Simulation summary

Q: What does PBE+U give for NbFeNi2O6 (R3)?
A: The net magnetization is 0.50 μ_B/atom.

Q: What does MACE-MPA-0 (machine-learned potential) give for PbMg (Pmma) (under biaxial strain of +3% in the (001) plane, other dimensions fixed) (remark: doubtful)?
A: The E(ε) − E(0) is 11.21 meV per atom and the avg. in-plane stress (+ = tension) is 2.118 GPa.

Q: What does PBEsol give for CdZnTe2 (R3m)?
A: The calculated smallest valence-to-conduction band gap at the same k-point is 0.532 eV.

Q: What does PBE give for MgMnSe2 (P-4m2)?
A: The atomic volume is 25.8 Å3/atom.

Task: estimate the r2SCAN result for NiCoMo2 (Pmmm) (remark: doubtful: it includes the strain energy of another functional's geometry).
Answer: formation energy from the elements 0.11 eV/atom

Task: estimate the LDA result for Cu4SbAs (P4mm) (remark: doubtful: it includes the strain energy of another functional's geometry).
Answer: formation energy from the elements 0.04 eV/atom

Q: What does PBEsol give for SnTe (R3m)?
A: The ρ is 6.579 g cm⁻³, the average nearest-neighbor distance ⟨d_NN⟩ is 3.137 Å, the lattice parameter a is 4.447 Å, the c lattice constant is 10.89 Å and the Sn-site bond length averaged over the 6 nearest neighbours is 3.144 Å.
Experiment gives SnTe (cubic, Fm-3m) a density of 6.45 g/cm³.

Q: What does PBE0 give for macedonite (TiPbO3)?
A: The calculated smallest valence-to-conduction band gap at the same k-point is 4.229 eV.

Task: estimate the PBEsol result for NbYC2 (R-3m).
Answer: formation energy from the elements -0.51 eV/atom

Q: What does PBE give for Te (C2/m)?
A: The average Fermi velocity is 6.413 10⁵ m/s.

Q: What does GLLB-SC give for HfZrSi2O8 (Amm2) (at 6 GPa)?
A: The orientationally averaged effective hole mass (harmonic average) is 1.872 m_0.

Task: estimate the PBE result for GeSi5 (P3m1) (+2% [0001] uniaxial strain).
Answer: electron effective mass m* 0.27 m_0

Q: What does MACE-MPA-0 (machine-learned potential) give for FeCo (Pm-3m)?
A: The relative total energy (Cmmm phase taken as zero) is -54.11 meV per atom.

Q: What does PBEsol give for CoRh (P-6m2)?
A: The formation energy from the elements is 0.07 eV/atom.

Task: estimate the revTPSS result for CrNbN2 (P4/mmm) (in the NbVN2 lattice).
Answer: calculated E_gap 0.00 eV

Task: estimate the HSE06@PBE result for a 2D form of ZnCdCl4 (under an in-plane biaxial strain of +2.4%).
Answer: ionization potential (IP) 8.94 eV

Task: estimate the PBEsol result for Sn2CdMgO6 (R3) (at 5 gigapascals).
Answer: atomic volume 11.7 Å3/atom

Q: What does r2SCAN give for NiFe3P4O16 (Pm)?
A: The net magnetization is 0.17 μ_B/atom.

Q: What does PBE give for TiVO4 (P2)?
A: The formation energy from the elements is -2.68 eV/atom.

Task: estimate the PBEsol result for MoWRe2O12 (P4mm) ((001)-plane biaxial strain: +0.8%) (remark: doubtful).
Answer: E(ε) − E(0) 2.767 meV per atom

Q: What does PBEsol give for NbVO4 (P-4m2) (remark: doubtful: it includes the strain energy of another functional's geometry)?
A: The formation energy from the elements is -2.43 eV/atom.

Q: What does PBE give for ZnCd2S2Se (P3m1)?
A: The ρ is 4.751 g cm⁻³, the average nearest-neighbor distance ⟨d_NN⟩ is 2.482 Å, the lattice parameter a is 4.146 Å, the c lattice constant is 10.17 Å and the Zn-site bond length averaged over the 4 nearest neighbours is 2.478 Å.

Q: What does GLLB-SC give for antifluorite Mg2Ge (Fm-3m) (at 1 GPa)?
A: The orientationally averaged effective hole mass (harmonic average) is 0.216 m_0.
Measurements on Mg2Ge (CaF2 type, Fm-3m) at ambient pressure find a hole mass of 0.31 m_e (two degenerate upper valence bands, single value).

Q: What does HSE06@PBE give for AlIn2P2Sb (I-4m2) ((001)-plane biaxial strain: +0.75%)?
A: The calculated smallest valence-to-conduction band gap at the same k-point is 0.880 eV.